Task: estimate the PET-OMat-S (machine-learned potential) result for the (110) facet of zinc blende CdSe (F-43m) (8.6 Å film).
Answer: surface energy 0.26 J/m2

Q: What does PET-MAD-S 1.6 (machine-learned potential) give for the (010) facet of orthorhombic CsPbBr3 (9.3 Å film)?
A: The surface energy is 0.19 J/m2.

Task: estimate the r2SCAN+D3(BJ) result for the (010) facet of InGaAlAs3 (Imm2) (6.2 Å film).
Answer: surface energy 0.88 J/m2

Q: What does PET-MAD-S 1.6 (machine-learned potential) give for the (11-20) surface of Hg2SeTe (R3m) (4.5 Å film)?
A: The surface energy is 0.15 J/m2.

Q: What does DFT (r2SCAN) give for the (001) facet of TiMo2 (Fmmm) (6.6 Å film) (remark: doubtful: it includes the strain energy of another functional's geometry)?
A: The surface energy is 2.84 J/m2.

Task: estimate the MS2 result for the (110) facet of zinc blende AlAs (6.0 Å film) (remark: doubtful: it includes the strain energy of another functional's geometry).
Answer: surface energy 0.95 J/m2

Task: estimate the DFT (PBEsol) result for the (11-20) surface of Mg3ZnSe4 (R-3m) (5.7 Å film).
Answer: surface energy 0.87 J/m2

Q: What does DFT-LDA give for the (100) facet of ZrVSi (P4/nmm) (9.2 Å film) (remark: doubtful: it includes the strain energy of another functional's geometry)?
A: The surface energy is 2.78 J/m2.

Task: estimate the SevenNet-0 (machine-learned potential) result for the (010) facet of Ba6SiGeI4 (Fdd2) (7.1 Å film).
Answer: surface energy 0.16 J/m2

Q: What does DFT (PBEsol) give for the (100) facet of Li2PbGeS4 (I-42m) (6.5 Å film)?
A: The surface energy is 0.40 J/m2.

Q: What does vdW-DF-C09 give for the (11-20) facet of InAlSbAs (P3m1) (15.3 Å film) (remark: doubtful: it includes the strain energy of another functional's geometry)?
A: The surface energy is 0.63 J/m2.

Task: estimate the DFT (PBEsol) result for the (101) facet of CsFe2As2 (I4/mmm) (7.2 Å film).
Answer: surface energy 0.89 J/m2

Task: estimate the DFT (PBE) result for the (001) facet of rock salt ZrN (Fm-3m) (6.9 Å film).
Answer: surface energy 1.36 J/m2

Q: What does DFT (r2SCAN) give for the (010) facet of K2Au2GeSe4 (Fddd) (14.0 Å film) (remark: doubtful: it includes the strain energy of another functional's geometry)?
A: The surface energy is 0.20 J/m2.

Q: What does DFT (PBEsol) give for the (010) facet of YScN2 (C2/m) (6.6 Å film)?
A: The surface energy is 2.26 J/m2.

Task: estimate the DFT (PBE) result for the (11-20) facet of ScInN2 (R-3m) (4.9 Å film).
Answer: surface energy 2.10 J/m2

Task: estimate the SevenNet-0 (machine-learned potential) result for the (10-10) facet of RhCo2 (P-3m1) (9.0 Å film).
Answer: surface energy 2.14 J/m2

Task: estimate the DFT-LDA result for the (11-20) surface of GaAl4As3Sb2 (R3m) (6.3 Å film) (remark: doubtful: it includes the strain energy of another functional's geometry).
Answer: surface energy 0.80 J/m2

Q: What does PET-OMat-S (machine-learned potential) give for the (100) surface of Sc2In2AlN5 (C2/m) (9.1 Å film)?
A: The surface energy is 2.21 J/m2.

Task: estimate the DFT (r2SCAN) result for the (001) surface of TiB (Pnma) (4.5 Å film) (remark: doubtful: it includes the strain energy of another functional's geometry).
Answer: surface energy 3.19 J/m2

Task: estimate the DFT (PBE) result for the (10-10) surface of SnSiC2 (P63mc) (8.7 Å film).
Answer: surface energy 1.59 J/m2

Task: estimate the DFT (PBEsol) result for the (001) facet of InAs (Pa-3) (11.1 Å film).
Answer: surface energy 0.45 J/m2
Experimentally, InAs (F-43m) has a surface energy of 0.43 J/m² (single crystal, (110) face, indentation).

Task: estimate the DFT (PBEsol) result for the (110) surface of B2 NiAl (Pm-3m) (4.0 Å film).
Answer: surface energy 1.89 J/m2

Task: estimate the DFT (r2SCAN) result for the (10-10) surface of Ta2NbC3 (P-3m1) (10.9 Å film) (remark: doubtful: it includes the strain energy of another functional's geometry).
Answer: surface energy 3.40 J/m2